Relaxed structures from a DFT study of Ge substituting for Al at the Σ5 (310)[001] symmetric tilt grain boundary in θ-CuAl2

They can include metastable forms and reference structures, such as a clean host or a free molecule. Learned potentials proposed many of the starting structures, and made any amorphous part.

A periodic cell (Al63Cu32Ge), relaxed in r2SCAN:
96
Lattice="12.0028 0 0 0 12.0028 0 0 0 9.5995" pbc="T T T"
Al 8.051 0.96 0
Al 9.915 5.075 0
Al 2.054 6.979 -0.001
Al 8.031 6.978 -0.001
Al 5.046 8.048 0
Al 11.056 8.051 0
Al 3.978 11.033 0
Cu 0.006 0.014 1.196
Cu 6.006 0.006 1.2
Cu 2.992 2.995 1.196
Cu 9.016 3.008 1.197
Cu 6.005 6.008 1.2
Cu 11.997 5.994 1.197
Cu 3.006 9.006 1.202
Cu 9.008 9.009 1.199
Al 3.954 0.953 2.4
Al 9.969 0.967 2.395
Al 0.955 2.025 2.44
Al 6.954 2.052 2.393
Al 5.038 3.962 2.396
Al 11.027 3.954 2.44
Al 2.04 5.041 2.394
Al 8.044 5.049 2.403
Al 3.955 6.954 2.4
Al 9.957 6.958 2.401
Al 0.96 8.039 2.397
Al 6.961 8.052 2.401
Al 5.05 9.961 2.403
Al 11.055 9.953 2.394
Al 2.046 11.045 2.403
Al 8.053 11.056 2.4
Cu 6.003 0.004 3.599
Cu 2.997 3.002 3.597
Cu 8.985 2.998 3.601
Cu 0.001 5.997 3.599
Cu 5.998 6.005 3.599
Cu 3.003 8.999 3.599
Cu 9.006 9.005 3.598
Cu 11.999 11.987 3.6
Al 2.048 0.944 4.8
Al 8.045 0.953 4.801
Al 5.039 2.047 4.8
Al 11.04 2.037 4.798
Al 0.946 3.947 4.799
Al 6.944 3.955 4.798
Al 3.954 5.047 4.796
Al 9.948 5.051 4.799
Al 2.045 6.954 4.799
Al 8.046 6.961 4.798
Al 11.049 8.041 4.8
Al 5.054 8.056 4.799
Al 0.953 9.944 4.797
Al 6.96 9.961 4.798
Al 3.959 11.048 4.799
Al 9.957 11.045 4.798
Cu 6.003 0.003 5.998
Cu 2.995 3.004 5.999
Cu 8.984 2.999 5.996
Cu 0.003 5.996 6.001
Cu 5.999 6.003 5.998
Cu 3.003 8.999 5.999
Cu 9.004 9.004 5.998
Cu 12 11.985 5.995
Al 3.954 0.953 7.195
Al 9.966 0.965 7.199
Al 0.954 2.025 7.155
Al 6.953 2.052 7.205
Al 5.037 3.962 7.2
Al 11.027 3.954 7.157
Al 2.041 5.042 7.209
Al 8.045 5.05 7.196
Al 3.953 6.953 7.197
Al 9.957 6.956 7.196
Al 0.961 8.04 7.201
Al 6.961 8.051 7.194
Al 5.05 9.961 7.195
Al 11.053 9.953 7.202
Al 2.046 11.045 7.194
Al 8.053 11.055 7.197
Cu 0.004 0.015 8.399
Cu 6.006 0.007 8.398
Cu 2.993 2.994 8.4
Cu 9.016 3.007 8.4
Cu 6.004 6.009 8.395
Cu 11.997 5.995 8.403
Cu 3.007 9.006 8.397
Cu 9.009 9.007 8.398
Al 2.073 0.913 9.597
Al 5.047 2.053 9.598
Al 11.075 2.075 9.598
Ge 0.909 3.908 9.598
Al 6.961 3.962 9.598
Al 3.977 5.056 9.597
Al 0.962 9.962 9.597
Al 6.959 9.96 9.597
Al 9.963 11.054 9.598

A periodic cell (Al111Cu56Ge), relaxed in r2SCAN with the first 28 atoms held:
168
Lattice="9.5995 0 0 -2.3999 9.4891 0 0 0 26.7024" pbc="T T T"
Cu 1.197 1.057 0
Cu 3.603 1.057 0
Cu 5.996 1.057 0
Cu 8.403 1.057 0
Al 0 3.394 0
Al 4.8 3.394 0
Al 2.4 5.23 0
Al 7.2 5.23 0
Al 0 6.384 0
Al 4.8 6.384 0
Al 2.4 8.301 0
Al 7.2 8.301 0
Al 0 8.804 1.514
Al 4.8 8.804 1.514
Al 2.4 2.554 1.641
Al 7.2 2.554 1.641
Cu -1.173 4.744 1.987
Cu 1.174 4.744 1.987
Cu 3.627 4.744 1.987
Cu 5.973 4.744 1.987
Cu -1.173 4.744 24.716
Cu 1.174 4.744 24.716
Cu 3.627 4.744 24.716
Cu 5.973 4.744 24.716
Al 2.4 2.554 25.062
Al 7.2 2.554 25.062
Al 0 8.804 25.188
Al 4.8 8.804 25.188
Al 0.001 0.73 2.245
Al 4.799 0.729 2.244
Al 2.399 6.948 2.276
Al 7.198 6.948 2.274
Al -0.004 3.116 3.521
Al 4.796 3.115 3.522
Al -0.003 6.302 3.618
Al 4.796 6.302 3.618
Cu -1.199 8.563 3.789
Cu 1.192 8.564 3.792
Cu 3.6 8.564 3.791
Cu 5.991 8.564 3.79
Al 2.4 1.309 4.079
Al 7.196 1.309 4.08
Al 2.399 4.494 4.216
Al 7.198 4.496 4.218
Al 2.386 6.933 5.374
Al 7.186 6.938 5.378
Al -0.007 0.595 5.463
Al 4.793 0.592 5.472
Cu 1.194 2.829 5.736
Cu 3.591 2.827 5.738
Cu 5.993 2.83 5.738
Cu 8.391 2.827 5.738
Al -0.016 5.075 5.999
Al 4.785 5.074 6
Al -0.014 8.292 6.054
Al 4.787 8.293 6.053
Al 2.388 1.202 7.307
Al 7.179 1.202 7.309
Al 2.383 4.408 7.348
Al 7.185 4.407 7.352
Cu -1.221 6.656 7.613
Cu 1.175 6.653 7.607
Cu 3.579 6.656 7.602
Cu 5.976 6.654 7.611
Al 2.374 8.893 7.896
Al 7.176 8.894 7.883
Al 4.784 2.549 7.978
Al -0.016 2.557 7.974
Al -0.031 4.991 9.136
Al 4.773 4.99 9.124
Al -0.029 8.182 9.263
Al 4.773 8.181 9.255
Cu 1.177 0.928 9.557
Cu 3.571 0.93 9.584
Cu 5.974 0.926 9.587
Cu 8.369 0.928 9.562
Al 2.373 3.187 9.738
Al 7.17 3.183 9.742
Al 2.375 6.355 9.807
Al 7.172 6.378 9.825
Al 4.769 2.533 11.13
Al -0.027 2.555 11.064
Al 2.369 8.719 11.079
Al 7.166 8.766 11.106
Cu 3.539 4.742 11.348
Cu 5.997 4.744 11.349
Cu 1.192 4.765 11.372
Cu 8.342 4.763 11.371
Al -0.033 6.961 11.705
Al 4.766 6.971 11.7
Al 2.364 0.702 11.834
Al 7.174 0.717 11.842
Al -0.026 1.222 13.354
Ge 4.753 1.221 13.355
Al 2.402 3.183 13.358
Al 7.13 3.196 13.358
Al -0.032 4.233 13.354
Al 4.764 4.543 13.354
Al 2.343 6.141 13.351
Al 7.185 6.147 13.351
Cu -1.237 8.459 13.353
Cu 1.17 8.453 13.353
Cu 3.559 8.465 13.354
Cu 5.965 8.473 13.352
Al 2.361 0.7 14.873
Al 7.171 0.716 14.864
Al -0.035 6.961 15.002
Al 4.765 6.97 15.006
Cu 1.19 4.766 15.335
Cu 8.34 4.766 15.335
Cu 3.537 4.745 15.358
Cu 5.995 4.746 15.359
Al 4.769 2.536 15.576
Al -0.03 2.558 15.643
Al 2.365 8.721 15.63
Al 7.163 8.77 15.599
Al 2.37 6.354 16.9
Al 7.17 6.378 16.881
Al 2.368 3.188 16.97
Al 7.166 3.184 16.967
Cu 1.174 0.929 17.146
Cu 3.569 0.932 17.122
Cu 5.972 0.927 17.118
Cu 8.366 0.929 17.145
Al -0.026 8.186 17.444
Al 4.774 8.185 17.452
Al -0.034 4.993 17.571
Al 4.77 4.992 17.584
Al -0.017 2.559 18.731
Al 4.783 2.551 18.726
Al 2.37 8.894 18.81
Al 7.174 8.895 18.823
Cu -1.222 6.659 19.092
Cu 1.174 6.653 19.099
Cu 3.577 6.658 19.104
Cu 5.975 6.656 19.094
Al 2.384 1.202 19.398
Al 7.176 1.203 19.397
Al 2.384 4.409 19.356
Al 7.186 4.41 19.353
Al -0.019 5.075 20.706
Al 4.783 5.074 20.705
Al -0.014 8.293 20.651
Al 4.787 8.294 20.651
Cu 1.193 2.831 20.968
Cu 3.591 2.827 20.965
Cu 5.992 2.832 20.965
Cu 8.39 2.827 20.965
Al -0.004 0.596 21.241
Al 4.795 0.594 21.231
Al 2.384 6.933 21.331
Al 7.186 6.938 21.327
Al 2.399 4.494 22.487
Al 7.198 4.497 22.484
Al 2.395 1.308 22.624
Al 7.191 1.308 22.622
Cu -1.198 8.563 22.913
Cu 1.193 8.565 22.913
Cu 3.601 8.564 22.91
Cu 5.992 8.566 22.916
Al -0.001 6.304 23.084
Al 4.8 6.303 23.084
Al -0.003 3.118 23.182
Al 4.797 3.117 23.181
Al 2.398 6.947 24.427
Al 7.197 6.948 24.429
Al 0.003 0.729 24.456
Al 4.802 0.727 24.457

A periodic cell (Al111Cu56Ge), relaxed in r2SCAN with the first 28 atoms held:
168
Lattice="9.5995 0 0 -2.3999 9.4891 0 0 0 26.7024" pbc="T T T"
Cu 1.197 1.057 0
Cu 3.603 1.057 0
Cu 5.996 1.057 0
Cu 8.403 1.057 0
Al 0 3.394 0
Al 4.8 3.394 0
Al 2.4 5.23 0
Al 7.2 5.23 0
Al 0 6.384 0
Al 4.8 6.384 0
Al 2.4 8.301 0
Al 7.2 8.301 0
Al 0 8.804 1.514
Al 4.8 8.804 1.514
Al 2.4 2.554 1.641
Al 7.2 2.554 1.641
Cu -1.173 4.744 1.987
Cu 1.174 4.744 1.987
Cu 3.627 4.744 1.987
Cu 5.973 4.744 1.987
Cu -1.173 4.744 24.716
Cu 1.174 4.744 24.716
Cu 3.627 4.744 24.716
Cu 5.973 4.744 24.716
Al 2.4 2.554 25.062
Al 7.2 2.554 25.062
Al 0 8.804 25.188
Al 4.8 8.804 25.188
Al 0 0.729 2.244
Al 4.8 0.73 2.243
Al 2.399 6.947 2.274
Al 7.198 6.947 2.274
Al -0.005 3.115 3.517
Al 4.798 3.114 3.518
Al -0.004 6.302 3.618
Al 4.798 6.301 3.62
Cu -1.2 8.561 3.788
Cu 1.191 8.563 3.788
Cu 3.601 8.562 3.787
Cu 5.992 8.562 3.789
Al 2.398 1.306 4.075
Al 7.198 1.307 4.077
Al 2.397 4.495 4.215
Al 7.198 4.495 4.215
Al 2.385 6.935 5.373
Al 7.186 6.933 5.379
Al -0.006 0.595 5.46
Al 4.794 0.592 5.462
Cu 1.194 2.829 5.727
Cu 3.592 2.826 5.73
Cu 5.994 2.829 5.732
Cu 8.391 2.828 5.733
Al -0.017 5.073 6
Al 4.79 5.072 6.003
Al -0.014 8.285 6.049
Al 4.787 8.282 6.048
Al 2.382 1.199 7.292
Al 7.184 1.192 7.29
Al 2.384 4.409 7.335
Al 7.184 4.407 7.35
Cu -1.222 6.655 7.614
Cu 1.175 6.651 7.608
Cu 3.58 6.654 7.607
Cu 5.978 6.654 7.617
Al 2.376 8.884 7.885
Al 7.177 8.888 7.879
Al -0.017 2.55 7.965
Al 4.785 2.549 7.965
Al -0.04 4.988 9.127
Al 4.785 4.989 9.129
Al -0.029 8.167 9.278
Al 4.775 8.169 9.275
Cu 1.176 0.917 9.55
Cu 5.982 0.918 9.548
Cu 8.368 0.917 9.549
Cu 3.57 0.919 9.551
Al 2.373 3.184 9.713
Al 7.174 3.188 9.733
Al 2.374 6.388 9.812
Al 7.174 6.353 9.844
Al 4.778 2.533 11.046
Al -0.035 2.534 11.052
Al 7.167 8.747 11.098
Al 2.374 8.758 11.105
Cu 1.194 4.772 11.324
Cu 3.548 4.767 11.327
Cu 5.991 4.727 11.402
Cu 8.348 4.729 11.396
Al -0.035 6.937 11.732
Al 4.778 6.931 11.723
Al 2.368 0.67 11.804
Al 7.173 0.682 11.827
Ge 2.354 3.001 13.329
Al 7.167 6.11 13.35
Al -0.078 1.179 13.354
Al 4.819 1.187 13.355
Al 7.18 3.14 13.357
Al 0.051 4.214 13.356
Al 4.684 4.166 13.357
Al 2.368 6.122 13.355
Cu 3.567 8.435 13.353
Cu 5.97 8.427 13.353
Cu -1.235 8.457 13.353
Cu 1.171 8.467 13.353
Al 2.366 0.674 14.898
Al 7.171 0.683 14.879
Al -0.041 6.939 14.975
Al 4.775 6.933 14.984
Cu 5.988 4.731 15.307
Cu 8.343 4.734 15.31
Cu 1.191 4.779 15.387
Cu 3.545 4.775 15.382
Al 7.164 8.749 15.609
Al 2.37 8.763 15.602
Al -0.037 2.541 15.653
Al 4.774 2.538 15.661
Al 2.371 6.389 16.899
Al 7.169 6.353 16.866
Al 2.366 3.189 16.994
Al 7.168 3.191 16.975
Cu 1.173 0.921 17.152
Cu 3.565 0.922 17.153
Cu 5.977 0.92 17.154
Cu 8.364 0.921 17.156
Al -0.029 8.173 17.428
Al 4.777 8.175 17.433
Al -0.045 4.992 17.582
Al 4.781 4.993 17.58
Al -0.019 2.552 18.739
Al 4.782 2.552 18.738
Al 2.371 8.887 18.821
Al 7.172 8.892 18.828
Cu -1.224 6.66 19.093
Cu 1.172 6.655 19.1
Cu 3.578 6.659 19.101
Cu 5.976 6.657 19.09
Al 2.377 1.203 19.412
Al 7.181 1.195 19.414
Al 2.384 4.413 19.371
Al 7.184 4.411 19.354
Al -0.021 5.075 20.706
Al 4.786 5.073 20.701
Al -0.014 8.289 20.656
Al 4.787 8.287 20.657
Cu 1.191 2.833 20.976
Cu 3.589 2.826 20.973
Cu 5.991 2.831 20.97
Cu 8.388 2.829 20.97
Al -0.006 0.597 21.243
Al 4.795 0.594 21.241
Al 2.384 6.936 21.333
Al 7.184 6.934 21.327
Al 2.397 4.496 22.488
Al 7.197 4.497 22.487
Al 2.393 1.306 22.628
Al 7.193 1.306 22.625
Cu -1.199 8.562 22.915
Cu 1.192 8.565 22.918
Cu 3.601 8.562 22.916
Cu 5.993 8.564 22.916
Al 0 6.304 23.084
Al 4.801 6.302 23.081
Al -0.006 3.118 23.185
Al 4.796 3.116 23.185
Al 2.399 6.947 24.43
Al 7.197 6.947 24.43
Al 0.001 0.727 24.458
Al 4.802 0.729 24.459

A periodic cell (Al111Cu56Ge), relaxed in r2SCAN with the first 28 atoms held:
168
Lattice="9.5995 0 0 -2.3999 9.4891 0 0 0 26.7024" pbc="T T T"
Cu 1.197 1.057 0
Cu 3.603 1.057 0
Cu 5.996 1.057 0
Cu 8.403 1.057 0
Al 0 3.394 0
Al 4.8 3.394 0
Al 2.4 5.23 0
Al 7.2 5.23 0
Al 0 6.384 0
Al 4.8 6.384 0
Al 2.4 8.301 0
Al 7.2 8.301 0
Al 0 8.804 1.514
Al 4.8 8.804 1.514
Al 2.4 2.554 1.641
Al 7.2 2.554 1.641
Cu -1.173 4.744 1.987
Cu 1.174 4.744 1.987
Cu 3.627 4.744 1.987
Cu 5.973 4.744 1.987
Cu -1.173 4.744 24.716
Cu 1.174 4.744 24.716
Cu 3.627 4.744 24.716
Cu 5.973 4.744 24.716
Al 2.4 2.554 25.062
Al 7.2 2.554 25.062
Al 0 8.804 25.188
Al 4.8 8.804 25.188
Al 0 0.727 2.243
Al 4.799 0.725 2.245
Al 2.399 6.947 2.274
Al 7.198 6.948 2.275
Al -0.007 3.114 3.516
Al 4.798 3.115 3.517
Al -0.002 6.298 3.625
Al 4.796 6.301 3.623
Cu -1.199 8.56 3.789
Cu 1.192 8.557 3.793
Cu 3.601 8.558 3.793
Cu 5.992 8.563 3.79
Al 2.397 1.304 4.073
Al 7.2 1.309 4.075
Al 2.398 4.496 4.214
Al 7.197 4.5 4.218
Al 4.796 0.605 5.44
Al 2.386 6.931 5.388
Al 7.185 6.935 5.386
Al -0.006 0.59 5.463
Cu 1.192 2.824 5.725
Cu 3.592 2.827 5.726
Cu 5.994 2.837 5.734
Cu 8.391 2.83 5.736
Al -0.01 5.075 6.014
Al 4.783 5.079 6.01
Al -0.016 8.288 6.056
Al 4.789 8.285 6.055
Al 2.382 1.203 7.296
Al 7.184 1.196 7.295
Al 2.385 4.391 7.331
Al 7.185 4.408 7.349
Cu -1.22 6.655 7.622
Cu 1.18 6.661 7.629
Cu 3.575 6.661 7.63
Cu 5.975 6.652 7.626
Al 2.377 8.921 7.848
Al 7.173 8.897 7.885
Al 4.783 2.547 7.968
Al -0.016 2.559 7.969
Al -0.019 4.995 9.137
Al 4.767 4.988 9.138
Al -0.068 8.193 9.272
Al 4.81 8.2 9.271
Cu 1.174 0.933 9.559
Cu 3.572 0.901 9.559
Cu 5.974 0.911 9.56
Cu 8.37 0.944 9.561
Al 2.377 3.161 9.731
Al 7.168 3.182 9.733
Al 7.171 6.378 9.84
Ge 2.379 6.426 9.871
Al -0.023 2.549 11.075
Al 4.765 2.538 11.071
Al 2.371 8.716 11.084
Al 7.168 8.772 11.115
Cu 5.997 4.739 11.364
Cu 8.342 4.741 11.361
Cu 1.196 4.76 11.364
Cu 3.543 4.752 11.362
Al -0.097 6.947 11.733
Al 4.834 6.944 11.732
Al 2.375 0.672 11.829
Al 7.164 0.67 11.829
Al 4.765 1.182 13.345
Al 7.167 3.107 13.346
Cu 1.172 8.423 13.334
Cu 3.563 8.421 13.335
Al -0.031 1.199 13.357
Al 2.368 3.102 13.359
Al -0.031 4.258 13.351
Al 4.765 4.259 13.352
Al 2.365 6.094 13.377
Al 7.165 6.102 13.362
Cu -1.24 8.447 13.373
Cu 5.972 8.447 13.373
Al 2.372 0.684 14.868
Al 7.164 0.687 14.865
Al -0.032 6.936 14.992
Al 4.764 6.935 14.993
Cu 1.193 4.743 15.341
Cu 3.54 4.74 15.341
Cu 5.993 4.745 15.341
Cu 8.338 4.744 15.339
Al -0.031 2.545 15.636
Al 4.769 2.535 15.62
Al 2.366 8.756 15.59
Al 7.166 8.761 15.609
Al 2.371 6.37 16.873
Al 7.172 6.367 16.878
Al 2.37 3.183 16.974
Al 7.164 3.185 16.975
Cu 1.175 0.923 17.144
Cu 3.566 0.92 17.141
Cu 5.974 0.92 17.137
Cu 8.364 0.925 17.145
Al -0.026 8.178 17.432
Al 4.773 8.177 17.431
Al -0.03 4.99 17.57
Al 4.769 4.989 17.571
Al -0.019 2.552 18.732
Al 4.782 2.551 18.729
Al 2.372 8.89 18.819
Al 7.172 8.889 18.818
Cu -1.222 6.657 19.091
Cu 1.176 6.653 19.088
Cu 3.577 6.658 19.089
Cu 5.975 6.653 19.089
Al 2.381 1.197 19.405
Al 7.179 1.198 19.405
Al 2.387 4.409 19.354
Al 7.184 4.41 19.355
Al -0.018 5.075 20.7
Al 4.782 5.076 20.701
Al -0.011 8.288 20.65
Al 4.787 8.288 20.65
Cu 1.192 2.831 20.968
Cu 3.589 2.827 20.967
Cu 5.991 2.832 20.967
Cu 8.389 2.827 20.966
Al -0.004 0.594 21.239
Al 4.796 0.594 21.238
Al 2.386 6.934 21.325
Al 7.185 6.935 21.325
Al 2.398 4.496 22.487
Al 7.197 4.495 22.486
Al 2.394 1.307 22.625
Al 7.194 1.307 22.624
Cu -1.197 8.561 22.912
Cu 1.193 8.563 22.915
Cu 3.602 8.562 22.912
Cu 5.993 8.564 22.914
Al 0 6.302 23.081
Al 4.8 6.302 23.082
Al -0.005 3.119 23.182
Al 4.796 3.117 23.182
Al 2.398 6.947 24.428
Al 7.198 6.947 24.428
Al 0.002 0.727 24.456
Al 4.801 0.727 24.456

A periodic cell (Al111Cu56Ge), relaxed in r2SCAN with the first 28 atoms held:
168
Lattice="9.5995 0 0 -2.3999 9.4891 0 0 0 26.7024" pbc="T T T"
Cu 1.197 1.057 0
Cu 3.603 1.057 0
Cu 5.996 1.057 0
Cu 8.403 1.057 0
Al 0 3.394 0
Al 4.8 3.394 0
Al 2.4 5.23 0
Al 7.2 5.23 0
Al 0 6.384 0
Al 4.8 6.384 0
Al 2.4 8.301 0
Al 7.2 8.301 0
Al 0 8.804 1.514
Al 4.8 8.804 1.514
Al 2.4 2.554 1.641
Al 7.2 2.554 1.641
Cu -1.173 4.744 1.987
Cu 1.174 4.744 1.987
Cu 3.627 4.744 1.987
Cu 5.973 4.744 1.987
Cu -1.173 4.744 24.716
Cu 1.174 4.744 24.716
Cu 3.627 4.744 24.716
Cu 5.973 4.744 24.716
Al 2.4 2.554 25.062
Al 7.2 2.554 25.062
Al 0 8.804 25.188
Al 4.8 8.804 25.188
Al 0 0.73 2.245
Al 4.798 0.73 2.245
Al 2.399 6.946 2.272
Al 7.197 6.947 2.273
Al -0.004 3.114 3.52
Al 4.793 3.115 3.523
Al -0.004 6.3 3.619
Al 4.797 6.3 3.619
Cu -1.2 8.561 3.789
Cu 1.191 8.559 3.786
Cu 3.601 8.558 3.786
Cu 5.992 8.561 3.791
Al 2.396 1.307 4.075
Al 7.2 1.307 4.076
Al 2.397 4.493 4.221
Al 7.197 4.488 4.216
Al 4.794 0.598 5.441
Al 2.385 6.935 5.381
Al 7.186 6.926 5.373
Al -0.007 0.589 5.467
Cu 1.192 2.826 5.737
Cu 3.589 2.822 5.744
Cu 5.992 2.824 5.74
Cu 8.391 2.823 5.739
Al -0.012 5.069 6.002
Al 4.782 5.069 6.003
Al -0.015 8.279 6.05
Al 4.787 8.278 6.05
Al 2.379 1.188 7.3
Al 7.183 1.189 7.301
Al 2.384 4.398 7.358
Al 7.184 4.393 7.356
Cu -1.224 6.637 7.601
Cu 5.978 6.635 7.605
Cu 1.177 6.651 7.626
Cu 3.576 6.652 7.625
Al 2.375 8.891 7.836
Al 7.174 8.881 7.879
Al 4.782 2.541 7.981
Al -0.017 2.551 7.979
Al -0.025 4.994 9.147
Al 4.768 4.992 9.146
Al 4.812 8.164 9.248
Al -0.071 8.164 9.25
Cu 1.178 0.917 9.562
Cu 3.572 0.9 9.565
Cu 5.97 0.898 9.567
Cu 8.365 0.918 9.566
Al 2.374 3.177 9.748
Al 7.167 3.168 9.742
Al 2.37 6.385 9.842
Al 7.174 6.354 9.826
Al -0.024 2.536 11.073
Al 4.761 2.555 11.085
Ge 2.366 8.661 11.076
Al 7.169 8.751 11.101
Cu 6 4.728 11.373
Cu 8.338 4.717 11.376
Cu 1.193 4.756 11.375
Cu 3.54 4.763 11.372
Al -0.09 6.918 11.714
Al 4.829 6.924 11.716
Al 2.378 0.692 11.833
Al 7.158 0.694 11.837
Cu -1.236 8.442 13.349
Cu 1.169 8.426 13.341
Cu 3.563 8.43 13.342
Al -0.031 1.195 13.357
Al 4.764 1.204 13.359
Al 2.384 3.107 13.363
Al 7.15 3.112 13.362
Al -0.032 4.229 13.362
Al 4.765 4.291 13.366
Al 2.361 6.082 13.379
Al 7.167 6.101 13.363
Cu 5.968 8.447 13.351
Al 2.371 0.692 14.862
Al 7.164 0.697 14.86
Al -0.035 6.938 14.986
Al 4.767 6.943 14.985
Cu 1.192 4.751 15.346
Cu 8.338 4.751 15.343
Cu 3.539 4.756 15.357
Cu 5.993 4.759 15.355
Al -0.031 2.549 15.64
Al 4.767 2.555 15.627
Al 2.366 8.769 15.587
Al 7.165 8.766 15.594
Al 2.369 6.384 16.875
Al 7.171 6.382 16.878
Al 2.367 3.19 16.978
Al 7.166 3.191 16.976
Cu 1.174 0.927 17.141
Cu 3.565 0.929 17.139
Cu 5.974 0.929 17.134
Cu 8.365 0.931 17.143
Al -0.026 8.184 17.427
Al 4.773 8.187 17.431
Al -0.031 4.998 17.573
Al 4.768 4.999 17.581
Al -0.018 2.557 18.732
Al 4.781 2.556 18.731
Al 2.371 8.902 18.818
Al 7.173 8.9 18.819
Cu -1.222 6.666 19.09
Cu 1.175 6.663 19.087
Cu 3.576 6.67 19.09
Cu 5.975 6.664 19.09
Al 2.381 1.203 19.405
Al 7.179 1.204 19.403
Al 2.386 4.419 19.357
Al 7.184 4.419 19.357
Al -0.019 5.083 20.7
Al 4.783 5.083 20.701
Al -0.013 8.295 20.652
Al 4.786 8.296 20.652
Cu 1.192 2.838 20.967
Cu 3.589 2.834 20.968
Cu 5.992 2.837 20.968
Cu 8.39 2.833 20.966
Al -0.003 0.6 21.239
Al 4.795 0.6 21.238
Al 2.385 6.94 21.325
Al 7.184 6.939 21.326
Al 2.397 4.502 22.485
Al 7.197 4.5 22.486
Al 2.394 1.31 22.623
Al 7.193 1.311 22.623
Cu -1.198 8.565 22.912
Cu 1.193 8.566 22.914
Cu 3.602 8.566 22.912
Cu 5.992 8.568 22.915
Al 0 6.305 23.082
Al 4.8 6.307 23.084
Al -0.004 3.12 23.182
Al 4.795 3.119 23.182
Al 2.399 6.949 24.428
Al 7.198 6.948 24.428
Al 0.002 0.73 24.457
Al 4.8 0.729 24.456

A periodic cell (Al111Cu56Ge), relaxed in r2SCAN with the first 28 atoms held:
168
Lattice="9.5995 0 0 -2.3999 9.4891 0 0 0 26.7024" pbc="T T T"
Cu 1.197 1.057 0
Cu 3.603 1.057 0
Cu 5.996 1.057 0
Cu 8.403 1.057 0
Al 0 3.394 0
Al 4.8 3.394 0
Al 2.4 5.23 0
Al 7.2 5.23 0
Al 0 6.384 0
Al 4.8 6.384 0
Al 2.4 8.301 0
Al 7.2 8.301 0
Al 0 8.804 1.514
Al 4.8 8.804 1.514
Al 2.4 2.554 1.641
Al 7.2 2.554 1.641
Cu -1.173 4.744 1.987
Cu 1.174 4.744 1.987
Cu 3.627 4.744 1.987
Cu 5.973 4.744 1.987
Cu -1.173 4.744 24.716
Cu 1.174 4.744 24.716
Cu 3.627 4.744 24.716
Cu 5.973 4.744 24.716
Al 2.4 2.554 25.062
Al 7.2 2.554 25.062
Al 0 8.804 25.188
Al 4.8 8.804 25.188
Al 0.002 0.729 2.245
Al 4.8 0.728 2.245
Al 2.401 6.948 2.275
Al 7.198 6.947 2.276
Al -0.004 3.117 3.519
Al 4.796 3.115 3.518
Al -0.002 6.303 3.615
Al 4.796 6.301 3.624
Cu -1.198 8.562 3.789
Cu 1.193 8.563 3.79
Cu 3.601 8.563 3.793
Cu 5.992 8.563 3.793
Al 2.398 1.308 4.076
Al 7.198 1.307 4.077
Al 2.398 4.498 4.217
Al 7.197 4.497 4.217
Al 2.391 6.935 5.381
Al 7.182 6.936 5.381
Al -0.007 0.588 5.471
Al 4.794 0.59 5.473
Cu 1.193 2.829 5.734
Cu 3.59 2.827 5.733
Cu 5.993 2.828 5.732
Cu 8.39 2.825 5.734
Al -0.015 5.073 5.994
Al 4.786 5.075 6.007
Al -0.014 8.29 6.048
Al 4.788 8.285 6.059
Al 2.378 1.196 7.294
Al 7.184 1.195 7.303
Al 2.38 4.412 7.339
Al 7.187 4.405 7.346
Cu -1.22 6.654 7.599
Cu 1.173 6.656 7.6
Cu 3.58 6.657 7.631
Cu 5.974 6.651 7.633
Al 2.377 8.886 7.902
Al 7.17 8.885 7.901
Al 4.786 2.528 7.96
Al -0.023 2.552 7.972
Al -0.029 4.988 9.128
Al 4.77 4.956 9.112
Al -0.031 8.189 9.249
Al 4.771 8.165 9.299
Cu 1.175 0.943 9.555
Cu 3.56 0.94 9.557
Cu 5.979 0.913 9.575
Cu 8.368 0.918 9.573
Al 2.366 3.201 9.732
Al 7.174 3.187 9.739
Al 2.34 6.368 9.814
Al 7.205 6.368 9.817
Al 4.767 2.549 11.047
Al -0.03 2.551 11.104
Al 2.326 8.773 11.1
Al 7.206 8.776 11.1
Cu 1.201 4.752 11.36
Cu 3.552 4.764 11.379
Cu 5.984 4.765 11.38
Cu 8.334 4.75 11.358
Ge 4.771 6.98 11.634
Al -0.031 6.951 11.699
Al 2.361 0.713 11.843
Al 7.176 0.757 11.854
Cu 3.565 8.427 13.337
Cu 5.964 8.415 13.337
Al -0.034 1.169 13.354
Al 4.766 1.186 13.35
Al 2.281 3.115 13.374
Al 7.251 3.123 13.39
Al 4.763 4.064 13.353
Al -0.033 4.412 13.357
Al 2.37 6.104 13.367
Al 7.157 6.102 13.366
Cu -1.24 8.425 13.351
Cu 1.169 8.443 13.35
Al 2.358 0.675 14.871
Al 7.174 0.664 14.867
Al -0.033 6.945 15.001
Al 4.763 6.945 15.029
Cu 3.542 4.747 15.309
Cu 5.987 4.746 15.309
Cu 1.194 4.745 15.361
Cu 8.336 4.74 15.362
Al -0.032 2.541 15.604
Al 4.767 2.534 15.649
Al 7.162 8.748 15.598
Al 2.365 8.752 15.596
Al 2.374 6.368 16.875
Al 7.164 6.366 16.875
Al 2.367 3.186 16.972
Al 7.164 3.184 16.973
Cu 1.171 0.924 17.14
Cu 3.562 0.922 17.142
Cu 5.975 0.92 17.136
Cu 8.367 0.926 17.139
Al -0.028 8.183 17.441
Al 4.775 8.187 17.45
Al -0.03 4.987 17.581
Al 4.766 4.993 17.555
Al -0.019 2.549 18.732
Al 4.782 2.555 18.726
Al 2.371 8.891 18.818
Al 7.17 8.891 18.818
Cu 5.974 6.649 19.09
Cu -1.224 6.658 19.091
Cu 1.174 6.656 19.09
Cu 3.576 6.654 19.091
Al 2.379 1.198 19.404
Al 7.18 1.197 19.404
Al 2.383 4.411 19.356
Al 7.184 4.409 19.355
Al -0.018 5.075 20.701
Al 4.782 5.076 20.704
Al -0.014 8.289 20.651
Al 4.786 8.287 20.65
Cu 1.192 2.831 20.968
Cu 3.59 2.828 20.963
Cu 5.991 2.832 20.965
Cu 8.389 2.827 20.968
Al -0.006 0.594 21.235
Al 4.797 0.594 21.235
Al 2.383 6.934 21.325
Al 7.184 6.934 21.326
Al 2.398 4.496 22.485
Al 7.197 4.497 22.485
Al 2.393 1.306 22.621
Al 7.191 1.307 22.623
Cu -1.198 8.562 22.913
Cu 1.193 8.564 22.914
Cu 3.602 8.562 22.912
Cu 5.992 8.564 22.915
Al 0 6.303 23.081
Al 4.801 6.302 23.083
Al -0.003 3.118 23.183
Al 4.796 3.119 23.181
Al 2.399 6.948 24.43
Al 7.198 6.946 24.429
Al 0.002 0.728 24.457
Al 4.803 0.727 24.456
